Computed values

[PBEsol on rescaled r²SCAN geometries] TiSi2 (space group Fddd), free-standing 1.24 nm thick (010) film, with a the shortest axis and c the longest, 18 atomic layers, both faces Si-terminated and cut 0.72 Å above the next Ti layer, with 4.9 O atoms/nm² adsorbed in an ordered layer on the top face: density of states at the Fermi level (per atom of the conductor) = 0.413 states/(eV atom)
[LDA on PBEsol geometries] NiSi (space group Pnma, no. 62), Mo randomly substituted for Ni, Ni-site fraction 12%, overall site fraction 6.2/100 (remark: a cell changed shape, which a film might not allow): density of states at the Fermi level = 0.33 states/(eV atom)
[LDA on PBEsol geometries] amorphous solid Ni48Al12N40, melt-quenched, ferromagnetic initial moments (remark: some light atoms bonded to each other; partly a metal with trapped N2 molecules; its elements have begun to separate, so it may depend on the cell's size; not fully relaxed; a learned potential made the glass): density of states at the Fermi level = 0.55 states/(eV atom)
[RPBE on rescaled r²SCAN geometries] TaC (space group Fm-3m, no. 225), free-standing (100) nanofilm (thickness 2.23 nm), 10-atomic-layer-thick film: density of states at the Fermi level = 0.292 states/(eV atom)